Relaxed structures from a DFT study of an In vacancy near the interface of Al2O3 on As-terminated In0.5Ga0.5As(001)

They can include metastable forms and reference structures, such as a clean host or a free molecule. Learned potentials proposed many of the starting structures, and made any amorphous part.

A periodic cell (Al58As56Ga24H4In23O81, charge +1), relaxed in r2SCAN:
246
Lattice="11.849 0 0 0 11.7451 0 -0.5169 -0.4714 31.2563" pbc="T T T"
As 0.923 0.79 0.26
As 7.886 2.061 0.256
As 3.989 4.685 0.275
As 8.073 7.704 0.281
As 10.623 4.827 0.411
H 5.061 5.741 0.509
As 0.622 6.502 0.53
As 3.402 9.344 0.655
As 9.573 9.643 0.685
In -0.006 2.819 1.622
In 5.724 8.684 1.562
Ga 2.617 11.471 1.623
In 5.602 2.942 1.655
Ga 8.445 11.698 1.663
Ga 9.002 5.936 1.874
In 11.666 8.573 1.997
Ga 2.45 5.663 2.066
As 10.081 1.31 3.017
As 4 1.349 3.068
As 7.314 4.422 3.09
As 4.119 7.16 3.21
As 7.168 10.2 3.18
As 1.375 10.164 3.358
As 1.11 4.2 3.588
As 10.097 7.226 3.595
Ga 8.361 2.513 4.205
In 5.576 11.672 4.635
Ga 2.725 2.791 4.723
In 5.68 5.731 4.734
Ga 2.747 8.603 4.707
Ga 8.592 8.775 4.686
In 11.546 11.64 4.724
In 11.157 5.546 5.391
As 7.323 1.351 6.078
As 7.311 7.246 6.123
As 4.16 4.187 6.181
As 1.364 7.108 6.153
As 4.109 10.131 6.159
As 10.045 10.12 6.182
As 1.393 1.292 6.273
Ga 9.003 5.85 7.346
Ga 8.789 -0.066 7.545
As -0.087 2.874 7.481
Ga 2.774 5.696 7.57
In -0.093 8.693 7.643
In 5.773 8.714 7.645
In 5.839 2.849 7.659
Ga 2.838 11.576 7.704
As 10.289 1.426 8.949
As 7.565 4.383 8.905
As 1.402 4.141 9.027
As 4.171 7.145 9.035
As 4.251 1.316 9.094
As 10.105 7.258 9.078
As 1.497 10.121 9.14
As 7.418 10.233 9.057
Ga 8.842 2.897 10.417
In -0.089 -0.105 10.545
Ga 2.862 2.76 10.536
In 5.851 5.732 10.468
In 11.646 5.692 10.499
Ga 2.855 8.59 10.55
Ga 8.752 8.746 10.547
In 5.839 -0.126 10.614
As 7.491 1.447 11.931
As 1.458 1.395 12.01
As 10.133 4.22 12.037
As 4.224 4.258 11.97
As 1.427 7.129 11.953
As 7.367 7.243 11.97
As 4.252 10.05 11.976
As 10.143 10.206 12.009
Ga 2.864 -0.162 13.299
Ga 2.755 5.66 13.44
Ga 8.707 5.728 13.387
Ga 8.829 0.015 13.457
In 5.876 2.846 13.495
In -0.125 8.649 13.454
In -0.114 2.806 13.606
In 5.815 8.642 13.585
As 4.214 1.262 14.753
As 10.028 7.157 14.84
As 1.476 10.246 14.78
As 4.062 7.115 14.896
As 7.476 10.293 14.854
As 7.362 4.43 15.026
As 10.171 1.359 15.137
As 1.456 4.263 15.113
Ga 2.899 8.859 16.235
In 5.683 -0.194 16.347
Ga 8.839 8.797 16.29
Ga 2.843 2.531 16.384
Ga 8.733 2.95 16.464
In 11.574 5.795 16.467
In -0.041 -0.231 16.588
In 5.56 5.729 16.559
As 0.807 7.984 17.475
As 6.636 7.982 17.487
H 8.458 0.353 17.74
As 4.586 3.543 17.746
As 2.161 0.593 17.758
As 7.345 1.385 17.757
As 4.707 9.605 17.821
As 10.692 9.473 17.906
As 10.006 4.531 18.227
H 1.137 7.698 18.927
Al 3.016 3.963 19.43
O 9.617 -0.245 19.735
O 1.41 4.672 19.745
O 6.88 5.908 19.816
O -0.003 1.966 19.944
Al -0.161 3.754 19.855
Al 6.922 7.855 19.898
Al 8.636 5.722 19.97
Al 1.575 1.063 20.058
Al 7.458 1.758 20.194
O 6.94 9.627 20.181
O 4.527 0.354 20.317
O 8.777 7.496 20.396
Al 10.404 1.057 20.491
O 9.131 2.342 20.515
Al 8.339 10.676 20.511
O 2.749 2.499 20.616
O 3.821 5.171 20.557
Al 5.64 10.834 20.643
O 6.083 2.799 20.713
Al 4.488 1.962 20.778
Al 5.474 5.758 20.869
O 7.138 0.178 20.953
Al 2.128 5.849 21.037
O 5.452 7.527 21.075
O 1.14 -0.112 21.263
O 2.633 7.527 21.409
O 11.144 3.871 21.582
O 8.738 4.969 21.601
O 0.381 6.401 21.593
Al 9.844 8.251 21.663
O -0.309 8.904 21.842
O 9.124 9.877 21.881
Al 9.331 3.331 22.011
Al 4.144 8.323 22.011
O 4.739 10.041 22.022
O 10.496 0.75 22.273
O 6.233 5.14 22.401
Al 1.078 7.864 22.386
Al 0.65 10.416 22.362
O 4.395 2.664 22.507
Al 6.168 3.341 22.464
O 1.977 4.773 22.5
O 7.787 2.563 22.645
Al 0.174 5.002 22.624
Al 2.704 3.217 22.774
Al 7.916 5.906 22.924
O 9.281 7.17 22.992
O 1.927 9.409 23.035
Al 9.729 10.858 23.219
Al 11.402 1.85 23.338
O 1.233 2.424 23.318
Al 4.785 10.981 23.586
O 5.882 0.753 23.742
O 10.093 3.01 23.671
O 4.1 7.725 23.719
O 11.406 10.741 23.817
O 8.468 0.032 24.018
Al 7.464 1.487 24.013
O 3.525 0.517 24.125
O 1.23 7.301 24.088
O 7.082 7.071 24.23
O 6.104 3.158 24.317
O 11.435 5.177 24.316
Al 4.627 1.943 24.438
O 8.3 4.861 24.392
O 6.127 10.018 24.383
O 9.052 9.447 24.534
O 3.212 3.305 24.629
Al 8.801 7.724 24.628
Al 2.574 8.571 24.563
Al 5.388 7.191 24.79
Al 9.948 4.299 24.9
O 3.757 9.97 24.857
O -0.059 1.405 25.023
Al 7.711 10.456 24.971
Al 6.669 4.628 25.122
Al 1.504 2.39 25.221
O 5.108 5.485 25.274
Al 0.811 6.085 25.319
Al -0.148 -0.287 25.403
Al 3.005 -0.299 25.677
O 7.88 1.662 25.815
Al 3.598 4.619 25.82
O 2.467 5.899 25.95
O 9.552 6.972 25.971
Al 5.31 9.849 26
O 1.337 10.743 25.953
O 2.439 1.301 26.288
O 4.925 1.962 26.266
O 0.959 3.684 26.251
O 5.314 8.09 26.33
O 2.222 8.437 26.325
O 9.842 3.454 26.449
O 10.303 0.028 26.494
Al 9.515 1.66 26.598
O 7.103 10.255 26.609
Al 6.538 2.322 26.772
O 6.787 4.088 26.773
O 0.289 6.699 26.909
O 4.395 11.103 26.892
Al 10.583 7.535 27.251
O 11.129 9.238 27.283
Al 1.122 9.549 27.35
Al 3.481 2.034 27.537
O 3.505 3.853 27.463
Al 2.133 6.982 27.478
Al 1.071 3.646 27.989
Al 10.607 10.813 28.005
Al 5.187 7.611 28.062
Al 9.663 3.702 28.297
O 3.811 6.519 28.272
Al 7.671 10.014 28.277
O 9.35 1.925 28.371
O 6.871 2.034 28.447
Al 6.719 4.828 28.375
O 6.563 6.565 28.443
O 8.365 8.456 28.415
O 0.445 11.119 28.405
O 1.83 2.126 28.625
O 11.322 4.093 28.698
O 1.658 5.274 28.724
O 1.756 8.437 28.669
O 9.032 11.107 28.744
Al 4.728 11.21 28.656
O 8.434 4.897 28.777
O 10.322 6.744 28.844
O 4.684 9.149 28.808
O 4.425 1.331 28.906
Al 3.581 4.881 28.995
O 6.525 11.176 29.02
Al 8.413 6.839 29.101
Al 7.977 0.804 29.208
O 2.956 11.031 29.209
O 5.379 4.099 29.271
Al 1.537 0.458 29.361
Al -0.109 5.717 29.368
Al 3.035 9.266 29.599
Al 5.632 2.345 29.712
H 9.513 9.365 30.52

A periodic cell (Al58As56Ga24H4In23O81, charge +1), relaxed in r2SCAN:
246
Lattice="11.849 0 0 0 11.7451 0 -0.5169 -0.4714 31.2563" pbc="T T T"
As 0.937 0.72 0.234
As 4.162 4.721 0.23
As 7.997 2.081 0.266
As 8.136 7.752 0.286
As 10.652 4.908 0.401
H 5.269 5.749 0.41
As 0.689 6.56 0.539
As 3.482 9.285 0.631
As 9.636 9.704 0.686
In 11.789 2.792 1.493
In 5.83 8.736 1.563
Ga 2.675 11.403 1.571
In 5.75 2.931 1.691
Ga 8.602 0.026 1.794
Ga 2.649 5.736 1.916
Ga 9.003 5.958 1.891
In 11.697 8.642 1.997
As 4.106 1.251 2.947
As 10.193 1.427 3.155
As 7.409 4.411 3.163
As 4.217 7.196 3.202
As 7.295 10.192 3.229
As 1.415 4.103 3.255
As 1.439 10.193 3.371
As 10.14 7.255 3.586
In 5.69 -0.031 4.609
Ga 2.537 2.392 4.575
Ga 8.746 2.821 4.591
In 5.654 5.648 4.724
Ga 2.808 8.625 4.662
In 0.293 0.426 4.754
In 11.765 5.601 4.783
Ga 8.753 8.856 4.804
As 7.341 1.387 6.079
As 3.99 4.027 6.057
As 7.319 7.228 6.13
As 4.162 10.155 6.109
As 10.263 10.418 6.059
As 1.454 7.188 6.161
As 10.082 4.214 6.285
Ga 8.746 -0.08 7.517
As 11.594 2.654 7.502
Ga 2.735 5.591 7.514
In 11.622 8.705 7.51
In 5.725 2.81 7.568
In 5.737 8.652 7.646
Ga 8.645 5.799 7.661
Ga 3.051 11.277 7.925
As 10.064 1.462 9.032
As 1.198 4.157 8.956
As 4.064 7.114 9.014
As 7.356 10.218 9.032
As 4.146 1.335 9.098
As 7.261 4.316 9.078
As 10.032 7.277 9.061
As 1.351 10.07 9.127
In 11.643 -0.074 10.526
Ga 2.662 2.765 10.497
Ga 8.667 2.894 10.518
In 11.541 5.705 10.503
Ga 8.662 8.742 10.54
In 5.771 -0.148 10.603
In 5.65 5.755 10.578
Ga 2.753 8.55 10.55
As 1.353 1.374 12.016
As 7.358 1.422 11.993
As 4.046 4.223 11.99
As 10.032 4.231 12.049
As 1.322 7.117 11.97
As 7.278 7.243 11.981
As 4.166 10.028 11.952
As 10.051 10.204 11.997
Ga 2.785 -0.183 13.29
Ga 8.614 5.73 13.401
Ga 8.74 -0.006 13.475
In 5.745 2.844 13.518
Ga 2.636 5.643 13.469
In -0.222 8.655 13.457
In -0.212 2.804 13.608
In 5.732 8.642 13.592
As 4.119 1.237 14.764
As 9.943 7.153 14.846
As 1.397 10.233 14.776
As 3.978 7.104 14.891
As 7.39 10.283 14.872
As 7.277 4.419 15.025
As 10.09 1.345 15.138
As 1.356 4.247 15.132
Ga 2.827 8.85 16.235
Ga 8.754 8.784 16.297
In 5.603 -0.197 16.369
Ga 2.763 2.514 16.395
Ga 8.658 2.937 16.465
In 11.493 5.794 16.472
In -0.111 -0.239 16.592
In 5.484 5.726 16.555
As 0.733 7.978 17.475
As 6.563 7.969 17.491
H 8.403 0.333 17.731
As 4.54 3.528 17.714
As 2.104 0.561 17.75
As 7.292 1.367 17.773
As 4.634 9.587 17.826
As 10.616 9.467 17.902
As 9.97 4.51 18.232
H 1.059 7.689 18.926
Al 3.007 3.956 19.425
O 9.613 -0.233 19.729
O 1.404 4.673 19.742
O 6.87 5.906 19.811
O -0.007 1.972 19.942
Al -0.168 3.758 19.853
Al 6.911 7.855 19.895
Al 8.623 5.719 19.968
Al 1.567 1.062 20.05
Al 7.455 1.755 20.21
O 6.938 9.633 20.165
O 4.539 0.348 20.309
O 8.768 7.495 20.391
Al 10.402 1.063 20.492
O 9.128 2.346 20.515
O 3.819 5.167 20.546
Al 8.343 10.674 20.504
O 2.751 2.482 20.57
O 6.073 2.794 20.712
Al 5.652 10.838 20.662
Al 4.478 1.954 20.779
Al 5.469 5.758 20.869
O 7.148 0.174 20.972
Al 2.131 5.846 21.033
O 5.452 7.529 21.076
O 1.144 -0.108 21.262
O 2.639 7.523 21.404
O 11.143 3.876 21.58
O 8.734 4.969 21.597
O 0.387 6.4 21.591
Al 9.85 8.248 21.653
O -0.3 8.903 21.834
O 9.132 9.874 21.87
Al 9.333 3.334 22.012
Al 4.144 8.326 22.012
O 4.75 10.042 22.031
O 10.501 0.755 22.272
O 6.231 5.139 22.398
Al 1.086 7.863 22.382
Al 0.661 10.414 22.357
O 4.384 2.665 22.501
Al 6.163 3.339 22.462
O 1.983 4.773 22.5
O 7.787 2.564 22.638
Al 0.178 5.002 22.622
Al 2.713 3.233 22.824
Al 7.918 5.908 22.919
O 9.293 7.166 22.984
O 1.944 9.408 23.025
Al 9.738 10.853 23.212
Al 11.408 1.85 23.345
O 1.24 2.427 23.336
Al 4.8 10.981 23.595
O 5.892 0.756 23.738
O 10.098 3.013 23.671
O 4.109 7.722 23.717
O 11.417 10.739 23.807
O 8.48 0.029 24.012
Al 7.477 1.484 24.009
O 3.54 0.517 24.134
O 1.239 7.307 24.083
O 7.095 7.076 24.216
O 6.104 3.158 24.31
O -0.4 5.175 24.316
O 8.307 4.861 24.385
O 6.146 10.024 24.388
Al 4.642 1.939 24.452
O 9.067 9.444 24.525
O 3.228 3.304 24.645
Al 8.817 7.722 24.62
Al 2.588 8.573 24.56
Al 5.402 7.189 24.784
Al 9.957 4.306 24.9
O 3.775 9.967 24.858
O -0.056 1.398 25.03
Al 7.732 10.455 24.976
Al 6.681 4.62 25.118
Al 1.507 2.378 25.244
O 5.125 5.485 25.279
Al 0.823 6.092 25.314
Al -0.138 -0.3 25.398
Al 3.023 -0.303 25.683
O 7.901 1.663 25.807
Al 3.616 4.619 25.831
O 2.476 5.891 25.943
O 1.355 10.732 25.932
O 9.573 6.965 25.96
Al 5.332 9.848 26.005
O 2.459 1.294 26.301
O 4.949 1.962 26.275
O 0.971 3.671 26.269
O 5.342 8.087 26.321
O 2.243 8.43 26.32
O 9.862 3.456 26.444
O 10.311 0.014 26.485
Al 9.541 1.657 26.59
O 7.126 10.254 26.613
Al 6.566 2.314 26.782
O 6.822 4.08 26.765
O 0.305 6.701 26.901
O 4.42 11.105 26.893
Al 10.598 7.533 27.246
O 11.151 9.234 27.269
Al 1.143 9.543 27.34
O 3.52 3.849 27.468
Al 2.148 6.973 27.477
Al 3.506 2.029 27.552
Al 1.102 3.646 28.005
Al 10.632 10.807 27.998
Al 5.218 7.607 28.053
O 3.841 6.516 28.249
Al 9.698 3.699 28.29
Al 7.699 10.01 28.28
O 9.39 1.921 28.363
O 6.912 2.012 28.45
Al 6.763 4.833 28.36
O 6.598 6.569 28.445
O 8.407 8.454 28.4
O 0.476 11.115 28.375
O 1.861 2.12 28.639
O 11.351 4.089 28.712
O 1.683 5.281 28.727
O 1.779 8.434 28.661
O 9.063 11.1 28.744
Al 4.76 11.208 28.66
O 8.472 4.899 28.769
O 10.352 6.746 28.843
O 4.717 9.146 28.79
O 4.463 1.329 28.917
Al 3.621 4.886 28.99
O 6.556 11.166 29.033
Al 8.451 6.845 29.106
Al 8.021 0.797 29.219
O 5.432 4.086 29.234
O 2.987 11.022 29.207
Al 1.559 0.441 29.357
Al -0.091 5.717 29.388
Al 3.07 9.253 29.582
Al 5.678 2.345 29.716
H 9.592 9.415 30.526

A periodic cell (Al58As56Ga24H4In23O81, net moment 1 μB), relaxed in r2SCAN:
246
Lattice="11.849 0 0 0 11.7451 0 -0.5169 -0.4714 31.2563" pbc="T T T"
As 0.935 0.716 0.238
As 4.162 4.702 0.221
As 8.009 2.093 0.251
As 8.142 7.748 0.282
As 10.665 4.875 0.411
H 5.274 5.723 0.412
As 0.693 6.545 0.554
As 3.461 9.274 0.634
As 9.647 9.693 0.691
In 11.786 2.767 1.547
In 5.811 8.729 1.57
Ga 2.658 11.39 1.601
In 5.751 2.886 1.682
Ga 8.61 0.023 1.797
Ga 2.645 5.701 1.924
Ga 9.007 5.936 1.883
In 11.703 8.635 2.021
As 4.09 1.257 2.954
As 7.401 4.391 3.146
As 10.202 1.369 3.188
As 4.215 7.172 3.201
As 7.304 10.17 3.221
As 1.453 4.06 3.288
As 1.402 10.214 3.412
As 10.133 7.232 3.586
In 5.689 -0.043 4.58
Ga 8.743 2.798 4.564
Ga 2.794 8.62 4.641
Ga 2.56 2.352 4.69
In 5.664 5.632 4.73
In -0.073 5.577 4.764
Ga 8.731 8.82 4.818
In 0.261 0.423 4.928
As 10.231 10.38 6.049
As 7.335 1.372 6.069
As 4.013 4.047 6.07
As 7.317 7.193 6.13
As 4.172 10.136 6.095
As 1.454 7.175 6.157
As 10.08 4.19 6.261
Ga 8.734 -0.104 7.504
As 11.603 2.622 7.461
Ga 2.748 5.597 7.521
In 11.615 8.691 7.496
In 5.738 2.809 7.56
In 5.742 8.634 7.631
Ga 8.655 5.772 7.653
Ga 3.05 11.278 7.892
As 10.067 1.442 9.009
As 1.22 4.152 8.954
As 4.07 7.121 9.022
As 7.353 10.199 9.031
As 4.15 1.33 9.086
As 7.277 4.298 9.085
As 10.041 7.255 9.062
As 1.358 10.062 9.11
In 11.654 -0.078 10.502
Ga 2.672 2.77 10.486
Ga 8.691 2.88 10.51
In 11.569 5.692 10.494
Ga 2.76 8.557 10.546
Ga 8.674 8.729 10.529
In 5.774 -0.152 10.587
In 5.661 5.748 10.566
As 1.362 1.369 12.005
As 7.37 1.413 11.987
As 4.06 4.221 11.992
As 10.049 4.226 12.046
As 1.332 7.119 11.972
As 7.287 7.235 11.979
As 4.172 10.033 11.955
As 10.065 10.2 11.988
Ga 2.791 -0.179 13.288
Ga 8.628 5.724 13.394
In -0.212 8.655 13.45
Ga 8.751 -0.014 13.464
In 5.76 2.841 13.507
Ga 2.648 5.644 13.464
In -0.197 2.799 13.599
In 5.742 8.641 13.581
As 4.131 1.239 14.764
As 9.952 7.152 14.844
As 1.405 10.231 14.778
As 3.989 7.106 14.892
As 7.403 10.278 14.869
As 7.29 4.415 15.023
As 10.102 1.341 15.134
As 1.369 4.242 15.131
Ga 2.838 8.852 16.237
Ga 8.765 8.781 16.296
In 5.616 -0.201 16.361
Ga 2.776 2.514 16.395
Ga 8.671 2.932 16.457
In 5.5 5.727 16.546
In 11.505 5.793 16.464
In -0.102 -0.241 16.588
As 0.741 7.977 17.477
As 6.573 7.971 17.494
H 8.413 0.333 17.735
As 4.553 3.534 17.717
As 2.11 0.561 17.75
As 7.302 1.368 17.772
As 4.646 9.591 17.83
As 10.625 9.465 17.905
As 9.981 4.517 18.236
H 1.064 7.682 18.929
Al 3.018 3.964 19.421
O 9.628 -0.222 19.733
O 1.415 4.683 19.743
O 6.884 5.912 19.815
O 0.004 1.983 19.945
Al -0.158 3.769 19.855
Al 6.924 7.862 19.895
Al 1.578 1.071 20.046
Al 8.638 5.724 19.97
Al 7.467 1.761 20.206
O 6.953 9.639 20.167
O 4.553 0.357 20.315
O 8.781 7.501 20.392
Al 10.415 1.074 20.497
O 9.138 2.354 20.521
O 3.831 5.176 20.545
Al 8.358 10.682 20.504
O 2.763 2.487 20.553
O 6.087 2.799 20.715
Al 5.664 10.845 20.659
Al 4.487 1.966 20.775
Al 5.481 5.766 20.868
O 7.162 0.18 20.971
Al 2.143 5.855 21.032
O 5.464 7.536 21.077
O 1.152 -0.097 21.262
O 2.651 7.533 21.401
O 11.155 3.887 21.584
O 8.746 4.977 21.601
O 0.399 6.41 21.59
Al 9.862 8.255 21.653
O -0.288 8.912 21.831
O 9.146 9.882 21.871
Al 9.344 3.343 22.018
Al 4.157 8.335 22.013
O 4.764 10.05 22.031
O 10.515 0.766 22.277
O 6.241 5.147 22.398
Al 1.1 7.875 22.377
Al 0.671 10.425 22.357
O 4.389 2.68 22.496
Al 6.173 3.346 22.463
O 1.996 4.788 22.502
O 7.799 2.575 22.645
Al 0.191 5.013 22.625
Al 2.728 3.253 22.843
Al 7.928 5.916 22.922
O 9.303 7.175 22.984
O 1.958 9.42 23.02
Al 9.748 10.857 23.217
Al 11.422 1.863 23.348
O 1.252 2.445 23.339
Al 4.811 10.991 23.596
O 5.902 0.769 23.733
O 10.113 3.025 23.677
O 4.119 7.729 23.717
O 11.426 10.741 23.808
O 8.489 0.036 24.011
Al 7.488 1.492 24.011
O 3.551 0.526 24.136
O 1.249 7.323 24.077
O 7.104 7.087 24.214
O 6.11 3.169 24.309
O -0.39 5.189 24.316
O 8.316 4.87 24.387
O 6.157 10.038 24.389
Al 4.653 1.947 24.459
O 9.077 9.452 24.523
Al 8.827 7.729 24.622
Al 2.597 8.586 24.562
O 3.242 3.314 24.65
Al 5.411 7.196 24.787
Al 9.968 4.318 24.909
O 3.788 9.976 24.856
O -0.036 1.396 25.025
Al 7.743 10.464 24.98
Al 6.69 4.625 25.122
Al 1.517 2.381 25.251
O 5.134 5.493 25.281
Al 0.827 6.117 25.312
Al -0.127 -0.298 25.402
Al 3.036 -0.296 25.687
O 7.909 1.672 25.806
Al 3.623 4.63 25.841
O 2.477 5.896 25.938
O 1.369 10.735 25.925
O 9.586 6.971 25.957
Al 5.345 9.855 26.008
O 2.473 1.3 26.304
O 4.959 1.971 26.276
O 0.975 3.669 26.273
O 5.351 8.096 26.321
O 2.255 8.434 26.32
O 9.869 3.464 26.449
O 10.32 0.025 26.484
Al 9.546 1.666 26.599
O 7.139 10.254 26.613
Al 6.574 2.321 26.788
O 6.833 4.086 26.765
O 0.309 6.723 26.892
O 4.432 11.111 26.894
Al 10.598 7.545 27.256
O 11.16 9.246 27.267
Al 1.154 9.549 27.341
O 3.523 3.856 27.471
Al 2.147 6.974 27.486
Al 3.512 2.035 27.565
Al 1.112 3.656 28.009
Al 10.645 10.818 28.002
Al 5.22 7.613 28.055
O 3.848 6.517 28.242
Al 9.708 3.704 28.307
Al 7.716 10.008 28.282
O 9.403 1.926 28.367
O 6.922 2.008 28.447
Al 6.773 4.848 28.36
O 6.607 6.583 28.438
O 8.44 8.454 28.38
O 0.491 11.127 28.367
O 1.871 2.127 28.641
O 11.363 4.093 28.714
O 1.686 5.299 28.719
O 1.786 8.443 28.66
O 9.073 11.105 28.74
Al 4.77 11.213 28.666
O 8.482 4.909 28.766
O 10.366 6.747 28.848
O 4.717 9.149 28.79
O 4.479 1.335 28.917
Al 3.633 4.892 28.999
O 6.565 11.156 29.032
Al 8.466 6.854 29.12
Al 8.031 0.799 29.232
O 5.443 4.095 29.222
O 2.997 11.03 29.208
Al 1.566 0.448 29.372
Al -0.088 5.715 29.416
Al 3.071 9.262 29.594
Al 5.695 2.356 29.726
H 9.615 9.406 30.534

A periodic cell (Al58As56Ga24H4In23O81, charge -1), relaxed in r2SCAN:
246
Lattice="11.849 0 0 0 11.7451 0 -0.5169 -0.4714 31.2563" pbc="T T T"
As 0.949 0.76 0.242
As 3.981 4.663 0.25
As 7.899 2.047 0.267
As 8.076 7.692 0.262
As 10.63 4.803 0.428
H 5.074 5.696 0.482
As 0.625 6.485 0.574
As 3.421 9.316 0.64
As 9.598 9.595 0.711
In 0.013 2.767 1.637
In 5.726 8.672 1.603
Ga 2.619 11.427 1.633
In 5.622 2.935 1.697
Ga 8.509 11.69 1.702
Ga 8.947 5.917 1.859
Ga 2.465 5.625 2.081
In 11.626 8.495 2.111
As 10.073 1.321 3.012
As 4.032 1.299 3.063
As 7.339 4.384 3.059
As 4.112 7.154 3.225
As 7.209 10.174 3.19
As 1.387 10.118 3.376
As 1.116 4.171 3.58
As 10.07 7.08 3.667
Ga 8.907 2.951 4.457
In 5.682 -0.026 4.66
Ga 2.755 2.781 4.678
In 5.727 5.711 4.68
Ga 8.605 8.715 4.704
In 11.538 11.638 4.669
Ga 2.718 8.546 4.777
In 10.566 4.968 5.369
As 7.447 1.46 5.984
As 1.214 6.946 5.968
As 4.112 10.164 6.123
As 1.391 1.293 6.247
As 4.181 4.185 6.154
As 7.279 7.242 6.166
As 10.044 10.122 6.166
Ga 2.733 5.739 7.449
Ga 8.979 5.886 7.445
Ga 8.75 -0.027 7.476
As -0.068 2.886 7.463
In -0.075 8.609 7.516
In 5.878 2.814 7.59
In 5.734 8.745 7.623
Ga 2.828 11.576 7.677
As 10.27 1.45 8.915
As 7.511 4.385 8.936
As 1.417 4.172 8.995
As 4.132 7.149 8.999
As 7.415 10.251 9.036
As 4.241 1.338 9.065
As 10.111 7.329 9.108
As 1.461 10.092 9.075
Ga 8.825 2.913 10.403
In 5.808 5.748 10.443
In -0.097 -0.101 10.474
Ga 2.852 2.781 10.502
In 11.639 5.705 10.459
Ga 2.83 8.601 10.505
Ga 8.751 8.791 10.543
In 5.825 -0.111 10.57
As 7.476 1.452 11.924
As 1.414 7.138 11.941
As 7.349 7.258 11.948
As 4.234 10.064 11.947
As 1.448 1.393 11.973
As 10.128 4.237 12.022
As 4.199 4.277 11.973
As 10.142 10.251 12.008
Ga 2.853 -0.151 13.273
Ga 8.823 0.04 13.448
Ga 2.737 5.678 13.431
Ga 8.694 5.747 13.357
In -0.135 8.666 13.425
In 5.863 2.86 13.468
In 5.801 8.657 13.549
In -0.117 2.811 13.568
As 4.205 1.272 14.742
As 10.017 7.171 14.825
As 1.472 10.253 14.772
As 7.468 10.302 14.84
As 4.053 7.136 14.89
As 7.358 4.441 15.013
As 10.169 1.381 15.132
As 1.443 4.265 15.105
Ga 2.894 8.873 16.234
In 5.679 -0.187 16.328
Ga 8.833 8.81 16.274
Ga 2.838 2.539 16.375
Ga 8.731 2.965 16.448
In 11.564 5.806 16.445
In 5.559 5.744 16.535
In -0.047 -0.222 16.569
As 0.795 7.995 17.472
As 6.632 7.993 17.488
H 8.457 0.368 17.736
As 7.342 1.399 17.75
As 4.581 3.561 17.739
As 2.149 0.602 17.755
As 4.71 9.622 17.828
As 10.682 9.485 17.898
As 10.006 4.551 18.235
H 1.115 7.696 18.924
Al 3.017 3.973 19.424
O 9.622 -0.226 19.743
O 1.413 4.686 19.748
O 6.888 5.916 19.821
O -0.003 1.986 19.949
Al -0.163 3.775 19.858
Al 6.927 7.863 19.893
Al 8.645 5.731 19.976
Al 1.575 1.078 20.051
Al 7.462 1.769 20.183
O 6.949 9.634 20.186
O 4.526 0.367 20.327
O 8.782 7.507 20.4
Al 10.408 1.076 20.5
O 9.131 2.356 20.526
Al 8.343 10.689 20.511
O 2.751 2.508 20.596
O 3.825 5.181 20.556
Al 5.639 10.841 20.629
O 6.089 2.806 20.717
Al 4.486 1.979 20.775
O 7.138 0.189 20.942
Al 5.479 5.766 20.868
Al 2.134 5.859 21.036
O 5.456 7.535 21.073
O 1.137 -0.095 21.261
O 2.639 7.539 21.4
O 11.147 3.887 21.588
O 8.741 4.981 21.611
O 0.387 6.413 21.592
Al 9.847 8.264 21.665
O -0.304 8.918 21.835
O 9.13 9.891 21.881
Al 9.335 3.344 22.023
Al 4.15 8.334 22.009
O 4.747 10.05 22.02
O 10.502 0.769 22.281
O 6.235 5.148 22.401
Al 1.086 7.881 22.374
Al 0.652 10.432 22.362
O 4.392 2.684 22.501
Al 6.171 3.348 22.468
O 1.984 4.792 22.505
Al 0.179 5.017 22.629
O 7.794 2.577 22.658
Al 2.713 3.243 22.804
Al 7.916 5.916 22.933
O 9.286 7.181 22.993
O 1.937 9.426 23.023
Al 9.731 10.868 23.225
Al 11.409 1.867 23.348
O 1.238 2.446 23.324
Al 4.793 10.992 23.585
O 5.885 0.768 23.736
O 10.102 3.029 23.684
O 4.104 7.73 23.713
O 11.408 10.745 23.817
O 8.471 0.046 24.02
Al 7.464 1.501 24.026
O 3.532 0.527 24.126
O 1.235 7.324 24.072
O 7.085 7.09 24.218
O 6.103 3.165 24.315
O 11.438 5.195 24.317
O 8.298 4.87 24.402
O 6.137 10.037 24.383
Al 4.632 1.951 24.453
O 9.058 9.459 24.528
O 3.221 3.314 24.638
Al 8.805 7.736 24.63
Al 2.579 8.586 24.563
Al 5.391 7.191 24.786
O 3.767 9.977 24.849
Al 9.953 4.315 24.922
O -0.04 1.398 25.018
Al 7.72 10.467 24.978
Al 6.671 4.622 25.139
Al 1.509 2.388 25.235
O 5.113 5.488 25.276
Al 0.807 6.124 25.31
Al -0.144 -0.288 25.41
Al 3.017 -0.295 25.681
O 7.874 1.665 25.826
Al 3.597 4.629 25.838
O 2.455 5.9 25.938
O 1.35 10.738 25.933
O 9.559 6.974 25.963
Al 5.323 9.851 26.002
O 2.453 1.302 26.293
O 4.929 1.974 26.272
O 0.955 3.674 26.258
O 5.319 8.092 26.318
O 2.233 8.436 26.321
O 10.303 0.038 26.493
O 9.838 3.458 26.463
Al 9.507 1.667 26.62
O 7.118 10.243 26.609
Al 6.538 2.317 26.805
O 6.789 4.083 26.784
O 0.281 6.735 26.881
O 4.416 11.112 26.881
Al 10.57 7.544 27.267
O 11.132 9.25 27.276
Al 1.13 9.553 27.347
O 3.498 3.862 27.472
Al 2.112 6.973 27.492
Al 3.48 2.041 27.56
Al 1.076 3.66 27.995
Al 10.617 10.822 28.013
Al 5.182 7.608 28.055
Al 9.668 3.697 28.338
O 3.809 6.515 28.256
Al 7.693 9.999 28.281
O 9.356 1.921 28.385
Al 6.723 4.837 28.386
O 6.566 6.574 28.426
O 8.412 8.442 28.376
O 0.462 11.134 28.374
O 6.877 2.02 28.468
O 1.84 2.133 28.622
O 11.331 4.083 28.708
O 1.64 5.305 28.709
O 1.757 8.443 28.662
O 9.041 11.102 28.746
Al 4.739 11.208 28.654
O 8.437 4.902 28.777
O 4.685 9.149 28.783
O 4.439 1.33 28.908
O 10.337 6.732 28.851
Al 3.58 4.889 29.02
O 6.534 11.153 29.015
Al 8.428 6.843 29.126
Al 7.978 0.792 29.247
O 2.965 11.027 29.18
O 5.387 4.098 29.264
Al 1.549 0.456 29.368
Al -0.128 5.693 29.44
Al 3.042 9.266 29.599
Al 5.639 2.347 29.751
H 9.66 9.27 30.58
